DFT results

Q: What does DFT (r2SCAN) give for tetragonal AlAu₆La (P4/mmm)?
A: The 400–700 nm absorption cross section per volume of a sphere in water in the small-particle limit is 26 μm²/μm³ and the 700–1350 nm absorption cross section per volume of a sphere in water in the small-particle limit is 3.8 μm²/μm³.

Task: estimate the DFT (r2SCAN) result for hexagonal HoLiGe (P6̄2m).
Answer: 400–700 nm absorption cross section per volume of a sphere in water in the small-particle limit 12 μm²/μm³ and 700–1350 nm absorption cross section per volume of a sphere in water in the small-particle limit 3.1 μm²/μm³